Computed values

Task: estimate the r²SCAN shifted to the HSE06 gap result for LiBaGaN2 (space group C2/m).
Answer: refractive index at 589 nm in a direction 20° from the a axis 2.56, refractive index (589 nm, 11° from c) 2.74 and index of refraction along b at a wavelength of 589 nm 2.87

Task: estimate the r²SCAN+rVV10 shifted to the HSE06 gap result for trigonal Cs2DyLuS4 (space group P-3m1, #164).
Answer: ordinary refractive index at 589 nm 2.31 and real part of the refractive index for E ∥ c at 589 nm 2.25

Q: What does r²SCAN shifted to the HSE06 gap with spin–orbit coupling give for orthorhombic K2TlBr3 (space group Immm, #71)?
A: The RI at 589 nm (along a) is 1.87, the index of refraction along b at a wavelength of 589 nm is 1.94 and the real part of the refractive index for E ∥ c at 589 nm is 1.87.

Task: estimate the r²SCAN+U+rVV10 shifted to the HSE06 gap result for monoclinic Cr2MoO8 (space group Cm, #8).
Answer: refractive index (589 nm, 13° from c) 2.36, index of refraction along b at a wavelength of 589 nm 2.57 and refractive index at 589 nm in a direction 11° from the a axis 2.64

Q: What does r²SCAN shifted to the HSE06 gap with spin–orbit coupling give for monoclinic Li3Bi2ScS6 (space group C2/m, #12)?
A: The refractive index n for 589 nm light polarised normal to (001) is 3.12, the index of refraction along b at a wavelength of 589 nm is 3.66 and the RI at 589 nm (along a) is 3.67.

Q: What does r²SCAN shifted to the HSE06 gap give for monoclinic Rb2SrP2O7 (space group C2/c, #15)?
A: The 589 nm index of refraction with vibration direction nearly normal to (001) is 1.57, the refractive index at 589 nm in a direction 7° from the a axis is 1.59 and the index of refraction along b at a wavelength of 589 nm is 1.60.

Q: What does r²SCAN+U shifted to the HSE06 gap give for BaMo(AsO4)2 (space group P-3)?
A: The ordinary refractive index at 589 nm is 1.99 and the real part of the refractive index for E ∥ c at 589 nm is 1.98.

Q: What does r²SCAN shifted to the HSE06 gap give for monoclinic Na2Au2P2S6 (space group C2, #5)?
A: The refractive index at 589 nm in a direction 20° from the a axis is 2.41, the refractive index (589 nm, 10° from c) is 2.56 and the index of refraction along b at a wavelength of 589 nm is 2.65.

Q: What does r²SCAN+rVV10 shifted to the HSE06 gap give for monoclinic Tl3CeU2Se6 (space group C2/m, #12)?
A: The refractive index at 589 nm in a direction 12° from the a axis is 2.25, the refractive index at 589 nm in a direction 12° from the b axis is 2.50 and the refractive index n for 589 nm light polarised normal to (001) is 3.01.

Q: What does r²SCAN shifted to the HSE06 gap give for triclinic Fr4Pd(PO4)2 (space group P-1, #2)?
A: The refractive index at 589 nm in a direction 45° from the a axis is 1.66, the refractive index (589 nm, 36° from c) is 1.67 and the refractive index at 589 nm in a direction 51° from the b axis is 1.79.

Q: What does r²SCAN+rVV10 shifted to the HSE06 gap give for orthorhombic Cs2LiAlSb2 (space group Ibam, #72)?
A: The RI at 589 nm (along a) is 3.43, the index of refraction along b at a wavelength of 589 nm is 3.06 and the real part of the refractive index for E ∥ c at 589 nm is 3.58.

Task: estimate the r²SCAN+rVV10 shifted to the HSE06 gap result for monoclinic CrNpSe4 (space group P2/m, #10).
Answer: index of refraction along b at a wavelength of 589 nm 3.33, refractive index (589 nm, 14° from c) 3.28 and refractive index at 589 nm in a direction 14° from the a axis 4.24

Q: What does r²SCAN shifted to the HSE06 gap give for monoclinic K2Li2ZrSe4 (space group C2/m, #12)?
A: The index of refraction along b at a wavelength of 589 nm is 2.70, the refractive index (589 nm, 7° from c) is 2.65 and the refractive index nearly perpendicular to (100) at a wavelength of 589 nm is 2.74.

Q: What does r²SCAN+rVV10 shifted to the HSE06 gap give for NaPdBr4 (space group P21/c)?
A: The refractive index at 589 nm in a direction 48° from the b axis is 2.93, the refractive index at 589 nm in a direction 44° from the a axis is 3.07 and the refractive index (589 nm, 43° from c) is 3.12.

Task: estimate the r²SCAN+U shifted to the HSE06 gap result for monoclinic MnPaNpO6 (space group C2/c, #15).
Answer: refractive index (589 nm, 17° from c) 1.95, refractive index at 589 nm in a direction 12° from the a axis 2.17 and index of refraction along b at a wavelength of 589 nm 2.27

Q: What does r²SCAN shifted to the HSE06 gap give for monoclinic TlV5S8 (space group Cm, #8)?
A: The index of refraction along b at a wavelength of 589 nm is 3.08, the refractive index (589 nm, 22° from c) is 3.33 and the refractive index at 589 nm in a direction 37° from the a axis is 3.73.

Task: estimate the r²SCAN+U shifted to the HSE06 gap result for KZn2UCl8 (space group R-3).
Answer: ordinary refractive index at 589 nm 1.78 and real part of the refractive index for E ∥ c at 589 nm 1.80

Q: What does r²SCAN+rVV10 shifted to the HSE06 gap give for tetragonal TaOF3 (space group P42/mnm, #136)?
A: The ordinary refractive index at 589 nm is 1.66 and the real part of the refractive index for E ∥ c at 589 nm is 2.01.

Task: estimate the r²SCAN+rVV10 shifted to the HSE06 gap result for orthorhombic Ba2MgAs2 (space group Ibam, #72).
Answer: RI at 589 nm (along a) 3.26, index of refraction along b at a wavelength of 589 nm 3.38 and real part of the refractive index for E ∥ c at 589 nm 3.54

Task: estimate the r²SCAN shifted to the HSE06 gap result for Ag2SiS3 (space group Cc).
Answer: refractive index at 589 nm in a direction 14° from the a axis 2.56, refractive index (589 nm, 28° from c) 2.60 and index of refraction along b at a wavelength of 589 nm 2.63

Task: estimate the r²SCAN+U shifted to the HSE06 gap result for tetragonal SnGeVO6 (space group P42nm, #102).
Answer: ordinary refractive index at 589 nm 2.19 and real part of the refractive index for E ∥ c at 589 nm 2.29

Task: estimate the r²SCAN shifted to the HSE06 gap result for orthorhombic BaMgMnS3 (space group Cmcm, #63).
Answer: RI at 589 nm (along a) 2.38, index of refraction along b at a wavelength of 589 nm 2.32 and real part of the refractive index for E ∥ c at 589 nm 2.36

Task: estimate the r²SCAN shifted to the HSE06 gap result for LuScO3 (space group Pnma).
Answer: RI at 589 nm (along a) 2.06, index of refraction along b at a wavelength of 589 nm 2.01 and real part of the refractive index for E ∥ c at 589 nm 2.06

Task: estimate the r²SCAN+rVV10 shifted to the HSE06 gap result for triclinic YPSe2S2 (space group P-1, #2).
Answer: 589 nm index of refraction with vibration direction nearly normal to (001) 2.39, refractive index at 589 nm in a direction 45° from the a axis 2.60 and refractive index at 589 nm in a direction 35° from the b axis 2.64

Q: What does r²SCAN+U shifted to the HSE06 gap give for tetragonal Sr3Mn2O6 (space group I4/mmm, #139)?
A: The ordinary refractive index at 589 nm is 2.16 and the real part of the refractive index for E ∥ c at 589 nm is 2.05.

Q: What does r²SCAN+rVV10 shifted to the HSE06 gap give for RbNb4Br11 (space group Pmma)?
A: The RI at 589 nm (along a) is 2.27, the index of refraction along b at a wavelength of 589 nm is 2.80 and the real part of the refractive index for E ∥ c at 589 nm is 2.26.

Q: What does r²SCAN shifted to the HSE06 gap give for monoclinic Li3SmDy2Se6 (space group C2/m, #12)?
A: The refractive index n for 589 nm light polarised normal to (001) is 2.55, the RI at 589 nm (along a) is 2.70 and the index of refraction along b at a wavelength of 589 nm is 2.70.

Task: estimate the r²SCAN+rVV10 shifted to the HSE06 gap result for triclinic C2H14F4O5SZr (space group P-1, #2).
Answer: refractive index (589 nm, 16° from c) 1.52, refractive index nearly perpendicular to (100) at a wavelength of 589 nm 1.56 and refractive index at 589 nm in a direction 23° from the b axis 1.60

Task: estimate the r²SCAN shifted to the HSE06 gap with spin–orbit coupling result for monoclinic Tl2Sr3I8 (space group C2/m, #12).
Answer: 589 nm index of refraction with vibration direction nearly normal to (001) 2.01, index of refraction along b at a wavelength of 589 nm 2.02 and refractive index at 589 nm in a direction 5° from the a axis 2.07

Q: What does r²SCAN+U shifted to the HSE06 gap give for monoclinic Mn13Al4Sb2Si2O28 (space group C2/m, #12)?
A: The refractive index n for 589 nm light polarised normal to (001) is 1.86, the index of refraction along b at a wavelength of 589 nm is 1.89 and the RI at 589 nm (along a) is 1.89.
As measured, it has a refractive index of 1.95 (katoptrite, single crystal, at 589 nm, middle principal value).

Q: What does r²SCAN shifted to the HSE06 gap give for orthorhombic YAlO3 (space group Cmcm, #63)?
A: The RI at 589 nm (along a) is 1.80, the index of refraction along b at a wavelength of 589 nm is 1.80 and the real part of the refractive index for E ∥ c at 589 nm is 1.79.
Experimentally, YAlO3 (Pnma) has a refractive index of 1.938 (at 589 nm). Experimentally, YAlO3 (perovskite) has a refractive index of 1.94 (emission peak 347 nm).

Q: What does r²SCAN+U shifted to the HSE06 gap give for monoclinic CsMoF5 (space group C2/c, #15)?
A: The real part of the refractive index for E ∥ c at 589 nm is 1.53, the index of refraction along b at a wavelength of 589 nm is 1.59 and the RI at 589 nm (along a) is 1.59.